Calculated properties

With rev-vdW-DF2, we obtain for the reaction RuCp2* → Ru(cyclo[CCHCHCHCH])(Cp)* + H* on Ru(0001) precovered with 1.3 (Cp) per nm² (A = 1.59 nm²) (remark: this method missed its lab check on clean surfaces' barriers; any barrier to entering the layer is left out) an energy of the transition state relative to the gas-phase reactant of -0.61 eV.